{"formula": "one Hf adatom on free-standing graphene with a ring vacancy, i.e. six atoms of one hexagon missing", "case": "in its adsorbed configuration", "xc": "r2SCAN+rVV10", "remark": "this method missed its lab check", "atom–sheet distance, measured from the sheet's mid-plane [Å]": 0.00}
{"formula": "one Pt atom on free-standing graphene with a six-atom hole (one ring) whose 6 rim atoms are replaced by O", "case": "at the transition state for passing through", "xc": "r2SCAN+rVV10", "atom–sheet distance, measured from the sheet's mid-plane [Å]": 1.81, "net Bader charge of Pt [e]": 0.43, "Pt magnetic moment (Hirshfeld) [μ_B]": 0.00, "total spin magnetic moment [μ_B]": 0, "nearest-neighbor Pt–O distance [Å]": 1.88, "nearest-neighbor Pt–C distance [Å]": 1.88}
{"formula": "one Ni atom on free-standing pristine monolayer h-BN", "case": "where it lands", "xc": "r2SCAN+rVV10", "remark": "this method missed its lab check", "atom–sheet distance, measured from the sheet's mid-plane [Å]": 1.80}
{"formula": "C/graphene (single atom, free-standing sheet, C₆-ring vacancy with its 6 edge atoms replaced by N)", "case": "in the landing configuration", "xc": "r2SCAN+rVV10", "distance along the surface normal from the sheet mid-plane [Å]": 0.00, "net Bader charge of carbon [e]": 0.67, "magnetic moment in the PAW sphere of C [μB]": 0.00, "shortest guest–sheet C–N distance [Å]": 1.48, "maximal single-atom displacement in the host sheet [Å]": 0.27, "net magnetic moment [μ_B]": 0.00}
{"formula": "isolated Pd atom on substrate-free 1T-ZrS2 single layer with a cross-layer S vacancy pair on nearest-neighbour top and bottom sites", "case": "in its adsorbed configuration", "xc": "r2SCAN+rVV10", "remark": "this method missed its lab check", "atom–sheet distance, measured from the sheet's mid-plane [Å]": 1.53}
{"formula": "one K atom on a perfect, vacancy-free 1T-ZrS2 ML sheet (freestanding)", "case": "in its adsorbed configuration", "xc": "r2SCAN+rVV10", "remark": "this method missed its lab check", "atom–sheet distance, measured from the sheet's mid-plane [Å]": 3.71}
{"formula": "isolated Cu atom on substrate-free 1T-SnS2 single layer with a cross-layer S vacancy pair on nearest-neighbour top and bottom sites", "case": "at the energy maximum along the penetration reaction coordinate", "xc": "r2SCAN+rVV10", "atom–sheet distance, measured from the sheet's mid-plane [Å]": 1.81, "net Bader charge of Cu [e]": 0.35, "Cu magnetic moment (Hirshfeld) [μ_B]": 0.18, "total spin magnetic moment [μ_B]": 1, "nearest-neighbor Cu–S distance [Å]": 2.23, "nearest-neighbor Cu–Sn distance [Å]": 2.48}
{"formula": "one Ar atom + pristine monolayer graphene (free-standing)", "case": "activated complex for permeation", "xc": "r2SCAN+rVV10", "remark": "bonds of the sheet break open", "distance along the surface normal from the sheet mid-plane [Å]": 0.45, "net Bader charge of argon [e]": 0.17, "shortest guest–sheet Ar–C distance [Å]": 1.75, "enlargement of the opening, measured as the mean in-plane movement of the guest's nearest neighbours away from it [Å]": 0.23, "maximal single-atom displacement in the host sheet [Å]": 2.60, "distortion energy of the sheet [eV]": 14.70}
{"formula": "one Pt atom on a perfect GaSe monolayer without a substrate", "case": "most stable binding configuration", "xc": "r2SCAN+rVV10", "atom–sheet distance, measured from the sheet's mid-plane [Å]": 0.32, "net Bader charge of Pt [e]": -1.17, "Pt magnetic moment (Hirshfeld) [μ_B]": 0.00, "total spin magnetic moment [μ_B]": 0, "nearest-neighbor Pt–Ga distance [Å]": 2.43, "nearest-neighbor Pt–Se distance [Å]": 2.76}
{"formula": "isolated Y atom on free-standing Stone-Wales-defected graphene", "case": "in its adsorbed configuration", "xc": "r2SCAN+rVV10", "remark": "this method missed its lab check; the atom heals the defect", "atom–sheet distance, measured from the sheet's mid-plane [Å]": 2.12}
{"formula": "lone aluminum (Al) atom on free-standing pristine monolayer 1H-WSe2, lattice stretched 4% in both in-plane directions", "case": "most stable binding configuration", "xc": "r2SCAN+rVV10", "atom–sheet distance, measured from the sheet's mid-plane [Å]": 0.00, "net Bader charge of Al [e]": 1.97, "Al magnetic moment (Hirshfeld) [μ_B]": 0.01, "total spin magnetic moment [μ_B]": 1, "nearest-neighbor Al–Se distance [Å]": 2.38, "nearest-neighbor Al–W distance [Å]": 2.49}
{"formula": "one Mo atom on free-standing monolayer h-BN with a single B vacancy", "case": "at the transition state for passing through", "xc": "r2SCAN+rVV10", "atom–sheet distance, measured from the sheet's mid-plane [Å]": 0.24, "net Bader charge of Mo [e]": 1.48, "Mo magnetic moment (Hirshfeld) [μ_B]": 2.38, "total spin magnetic moment [μ_B]": 3, "nearest-neighbor Mo–N distance [Å]": 1.89, "E_def of the sheet [eV]": 1.46}
{"formula": "one He atom on free-standing monolayer h-BN with a four-atom hole (one N and its three neighbours) whose 6 rim atoms are replaced by O", "case": "in its physisorption well", "xc": "r2SCAN+rVV10", "distance along the surface normal from the sheet mid-plane [Å]": 1.90, "off-center distance from the middle of the defect, parallel to the surface [Å]": 0.01, "net Bader charge of helium [e]": -0.01, "shortest guest–sheet He–O distance [Å]": 3.17, "maximal single-atom displacement in the host sheet [Å]": 0.01, "net magnetic moment [μ_B]": 0.00}
{"formula": "one Cs adatom on free-standing graphene with a ring vacancy, i.e. six atoms of one hexagon missing", "case": "at the energy maximum along the penetration reaction coordinate", "xc": "r2SCAN+rVV10", "atom–sheet distance, measured from the sheet's mid-plane [Å]": 0.00, "net Bader charge of Cs [e]": 0.84, "Cs magnetic moment (Hirshfeld) [μ_B]": 0.07, "total spin magnetic moment [μ_B]": 1, "nearest-neighbor Cs–C distance [Å]": 2.85, "E_def of the sheet [eV]": 0.15}
{"formula": "one Ni atom on free-standing pristine monolayer 1H-MoS2, at 2% biaxial tension", "case": "where it lands", "xc": "r2SCAN+rVV10", "remark": "this method missed its lab check", "atom–sheet distance, measured from the sheet's mid-plane [Å]": 2.47}
{"formula": "single Sb atom on freestanding graphene containing a 21.8° tilt grain boundary composed of 5-7 rings", "case": "at the energy maximum along the penetration reaction coordinate", "xc": "r2SCAN+rVV10", "atom–sheet distance, measured from the sheet's mid-plane [Å]": 0.06, "net Bader charge of Sb [e]": 1.67, "Sb magnetic moment (Hirshfeld) [μ_B]": 0.38, "total spin magnetic moment [μ_B]": 0.99, "nearest-neighbor Sb–C distance [Å]": 1.99, "E_def of the sheet [eV]": 12.45}